Formula, Symmetry, System, Functional, Remark, Result
monoclinic HfO₂, P2₁/c, "Y–F complex (Y_Hf–Fᵢ), charge -2, atom: F with 2 Hf at 2.18 to 2.26 Å, 7 O at 2.32 to 2.78 Å and 1 Y at 2.43 Å, part of the defect", PBEsol ΔSCF on r²SCAN geometries, "such values missed their lab check, which had only other elements", ΔE_B(F 1s) relative to F_O (q = +1) -2.15 eV
Si(100)-(2×1) with one NH₂ and one H coadsorbed on each dimer in a non-alternating arrangement along the row, -, "F atom (bonded to Cl; accepting an H bond from N; one of 3 alike) of intact adsorbed ClF3, adsorbed at a surface density of 0.85 × 10¹⁴ per cm²", PBEsol ΔSCF on r²SCAN+rVV10 geometries, "not checked against measurements; at best metastable, as a reacted form is lower; less sure, as electrons probably drifted into a level that the hole pulls down", ΔBE F 1s vs. gaseous ClF₃ reference averaged over 3 F atoms bonded to Cl -4.94 eV
"bare, unpassivated (110) GaAs", -, "F atom (bonded to C; F-C 1.37 Å; one of 4 alike) of intact adsorbed hexafluorobutadiene, adsorbed at a surface density of 0.74 × 10¹⁴ per cm²", r²SCAN ΔSCF on r²SCAN+rVV10 geometries, not checked against measurements, "ΔBE F 1s vs. gaseous C₄F₆ reference averaged over 4 F atoms bonded to C -2.60 eV; initial-state effect on the fluorine 1s binding-energy shift with respect to F bound to C in gas-phase C₄F₆, an average over 4 such atoms -0.56 eV; ΔE_FS(F 1s) relative to the mean over 4 F atoms bonded to C in gaseous C₄F₆ -2.04 eV"
"bare, unpassivated (10-10) GaN", -, "F atom (in F5W; bonded to W; F-W 1.83 Å; one of 3 alike) of the adsorbed product of the step WF6 → WF5* + F*, adsorbed at a surface density of 1.01 × 10¹⁴ per cm²", PBEsol ΔSCF on r²SCAN+rVV10 geometries, "not checked against measurements; the product may have lower forms; less sure, as electrons probably drifted into a level that the hole pulls down", F 1s binding energy shift relative to F bonded to W in gas-phase WF₆ -2.87 eV
adsorbate-free hexagonal La₂O₃(0001), -, "F atom (bonded to 3 La of the surface) of reacted SF6 (split into F4S (on La) and 2 × F (on La)), adsorbed at a surface density of 0.83 × 10¹⁴ per cm²", r²SCAN ΔSCF on r²SCAN+rVV10 geometries, "not checked against measurements; other products may be lower; a little less sure, as it converged slowly", F 1s binding energy shift relative to F bonded to S in gas-phase SF₆ -6.72 eV; final-state contribution to the F 1s core-level shift relative to F bonded to S in gas-phase SF₆ -2.41 eV
"dimerized (100) face of Si₀.₅Ge₀.₅, each dimer carrying OH on its silicon atom and H on its germanium atom, with the OH groups zigzagging from side to side along the row", -, "F atom (bonded to B; one of 3 alike) of intact adsorbed BF3, adsorbed at a surface density of 0.82 × 10¹⁴ per cm²", r²SCAN ΔSCF on r²SCAN+rVV10 geometries, not checked against measurements; one random arrangement of the alloy, F 1s binding energy shift relative to F bonded to B in gas-phase BF₃ -4.13 eV; initial-state contribution to the fluorine 1s chemical shift from fluorine bonded to boron in BF₃ vapour -1.78 eV; final-state contribution to the F 1s core-level shift relative to F bonded to B in gas-phase BF₃ -2.35 eV
bare (111)-oriented platinum surface, -, "F atom (bonded to Pt of the surface) of the adsorbed product of the step WF6 → WF5* + F*, adsorbed at a surface density of 0.94 × 10¹⁴ per cm²", RPBE ΔSCF on r²SCAN+rVV10 geometries, not checked against measurements; the program warned about the relaxation's electronic state; the product may have lower forms, F 1s binding energy shift relative to F bonded to W in gas-phase WF₆ (work function of the adsorbate-free surface added) -6.20 eV
Ru(0001) with a quarter monolayer of atomic oxygen adsorbed at hcp hollows in a (2×2) arrangement, -, "F atom (in F5W; bonded to W; F-W 1.83 Å; one of 2 alike) of the adsorbed product of the step WF6 → WF5* + F*, adsorbed at a surface density of 0.99 × 10¹⁴ per cm²", RPBE ΔSCF on r²SCAN+rVV10 geometries, not checked against measurements; the product may have lower forms, F 1s binding energy shift relative to F bonded to W in gas-phase WF₆ (work function of the adsorbate-free surface added) -3.22 eV
bare β-Si₃N₄ (0001) surface, -, "F atom (in C2F2; bonded to C; F-C 1.34 Å) of reacted hexafluorobutadiene (split into C2F3 (on N and Si), C2F2 (on N and Si) and F (on Si)), adsorbed at a surface density of 0.67 × 10¹⁴ per cm²", PBEsol ΔSCF on r²SCAN+rVV10 geometries, "not checked against measurements; the surface is metastable, as it has a lower form; other products may be lower", F 1s binding energy shift with respect to the F–C (1.31 Å) F of the free C₄F₆ molecule -2.31 eV
bare W(110), -, "F atom (bonded to 3 W of the surface; one of 2 alike) of reacted ClF3 (split into Cl (on W) and 3 × F (on W)), coverage 0.88 per nm²", r²SCAN ΔSCF on r²SCAN+rVV10 geometries, not checked against measurements; other products may be lower, "ΔE_B(F 1s) + Φ(adsorbate-free surface), relative to the average over 3 F bonded to Cl in gaseous ClF₃ -3.45 eV; initial-state part of the F 1s shift (relative to F bonded to Cl in gaseous ClF3, a mean over 3 such atoms, after adding the adsorbate-free surface's work function) -0.18 eV; final-state (screening) part of the F 1s shift (relative to F bonded to Cl in gaseous ClF3, a mean over 3 such atoms, after adding the adsorbate-free surface's work function) -3.27 eV"
"fluorinated wurtzite ZnO(10-10), with 11.9 F per nm²", -, "F atom (bonded to Mo, and to Zn of the surface; one of 2 alike) of intact adsorbed MoF6, coverage 0.75 per nm²", PBEsol ΔSCF on r²SCAN+rVV10 geometries, "not checked against measurements; the surface is metastable, as it has a lower form; partly dissociated, with a bond stretched by over 18%; at best metastable, as a reacted form is lower; a bond of the surface opens", F 1s binding energy shift relative to F bonded to Mo in gas-phase MoF₆ -1.65 eV
rhombohedral perovskite LaAlO₃, -, "F–vacancy complex (FO–VLa), charge -2, atom: F with 2 Al at 1.98 Å and 3 La at 2.70 to 2.93 Å, part of the defect", PBEsol ΔSCF on r²SCAN geometries, "such values missed their lab check, which had only other elements", ΔE_B(F 1s) relative to F_O (q = +1) -0.72 eV